Calculated properties

Within AM05, antiperovskite SnSr₃O (-1.6% uniaxial deformation along [001]) is found to have a lowest optical phonon frequency at Γ (imaginary shown as negative) of 82.27 cm⁻¹. V2WTi (Fm-3m) (at 3 GPa) was studied in r²SCAN, where its lowest optical phonon frequency at Γ (imaginary shown as negative) equals 184.6 cm⁻¹. Within r²SCAN, Ca₂HfZrAs₄ (calcium hafnium zirconium arsenide) (#10) is found to have a lowest optical phonon frequency at Γ (imaginary shown as negative) of 80.33 cm⁻¹. ZnPb₂SSe₂ (#44) was studied in PET-MAD-S 1.6 (machine-learned potential), where its lowest optical phonon frequency at Γ (imaginary shown as negative) equals -98.86 cm⁻¹. Within r²SCAN, In₅GaP₄Bi₂ (#156) is found to have a lowest optical phonon frequency at Γ (imaginary shown as negative) of 17.31 cm⁻¹. Y₂CuGa intermetallic (#225) was studied in HSE06, where its lowest optical phonon frequency at Γ (imaginary shown as negative) equals 78.32 cm⁻¹. Within WC, L12 TiNi3 (Pm-3m) is found to have a lowest optical phonon frequency at Γ (imaginary shown as negative) of 180.3 cm⁻¹. HfSiO₄ (hafnium orthosilicate) (#141) (+3% biaxial (001) strain at constant perpendicular cell length) was studied in r²SCAN, where its lowest optical phonon frequency at Γ (imaginary shown as negative) equals 143.6 cm⁻¹, its average high-frequency dielectric constant equals 3.701, its mean long-wavelength refractive index equals 1.924 and its extraordinary minus ordinary refractive index equals 0.074. In experiments on unstrained HfSiO4 (phase not stated), the electronic permittivity is 3.8. AlGa₃N₂P₂ (#8) (-0.75% uniaxial deformation along [010]) was studied in PBEsol, where its lowest optical phonon frequency at Γ (imaginary shown as negative) equals 76.98 cm⁻¹. Mn2C (I4/mcm) (on the lattice of Mn2B) was studied in HSE06 (remark: doubtful), where its lowest optical phonon frequency at Γ (imaginary shown as negative) equals -358.4 cm⁻¹. Within PBEsol, PbNb₂O₆ (lead metaniobate) (#12) is found to have a lowest optical phonon frequency at Γ (imaginary shown as negative) of 54.57 cm⁻¹, an average high-frequency dielectric constant of 5.252, a lattice thermal conductivity at 300 K, averaged over x, y and z of 2.305 W/m·K, an average κL at 300 K (isotopically pure) of 2.308 W/m·K and a mean long-wavelength refractive index of 2.292. When PbNb2O6 (phase not stated) is measured, the refractive index is 2.6 (at 671 nm, greatest principal value). MoP₂ (molybdenum diphosphide) (#36) (+2% biaxial (100) strain at constant perpendicular cell length) was studied in PBEsol, where its lowest optical phonon frequency at Γ (imaginary shown as negative) equals 207.2 cm⁻¹. Ta₂Si (ditantalum silicide) (#140) ((110) in-plane biaxial strain of -1.2%) was studied in PBEsol, where its lowest optical phonon frequency at Γ (imaginary shown as negative) equals 114.3 cm⁻¹. CsRb₂BiF₆ (cesium rubidium bismuth fluoride) (#146) was studied in PBEsol, where its lowest optical phonon frequency at Γ (imaginary shown as negative) equals 60.02 cm⁻¹, its average high-frequency dielectric constant equals 2.273, its mean long-wavelength refractive index equals 1.508 and its extraordinary minus ordinary refractive index equals -0.015. Within MEAM (force field), δ-Al3Ni2 (P-3m1) (+1.5% shear strain between [0001] and [11-20]) is found to have a lowest optical phonon frequency at Γ (imaginary shown as negative) of 201.6 cm⁻¹. BaSrSnGe (barium strontium tin germanide) (#38) was studied in HSE12s, where its lowest optical phonon frequency at Γ (imaginary shown as negative) equals 66.38 cm⁻¹. MgCdZn5Se7 (R3m) was studied in r²SCAN, where its lowest optical phonon frequency at Γ (imaginary shown as negative) equals 24.11 cm⁻¹. KMg₄Sb₃ (potassium magnesium antimonide) (#166) (+3% biaxial (0001) strain at constant perpendicular cell length) was studied in HSE06, where its lowest optical phonon frequency at Γ (imaginary shown as negative) equals 46.26 cm⁻¹. Within MACE-MPA-0 (machine-learned potential), Ca2Al3 (Immm) is found to have a lowest optical phonon frequency at Γ (imaginary shown as negative) of 100.2 cm⁻¹. Within LDA, SnK₂BrI₃ (#71) is found to have a lowest optical phonon frequency at Γ (imaginary shown as negative) of -52.12 cm⁻¹. Ag2MgSnCl6 (R3) was studied in PBE0, where its lowest optical phonon frequency at Γ (imaginary shown as negative) equals 23.95 cm⁻¹. AuBO₂ (#9) was studied in MACE-MPA-0 (machine-learned potential), where its lowest optical phonon frequency at Γ (imaginary shown as negative) equals 55.08 cm⁻¹. ilmenite-type LN (#148) ((112̄0) in-plane biaxial strain of -2%) was studied in HSE06, where its lowest optical phonon frequency at Γ (imaginary shown as negative) equals 174.8 cm⁻¹. V₂Co₃ intermetallic (#139) (P = 4 GPa) was studied in SevenNet-l3i5 (machine-learned potential), where its lowest optical phonon frequency at Γ (imaginary shown as negative) equals 111.1 cm⁻¹.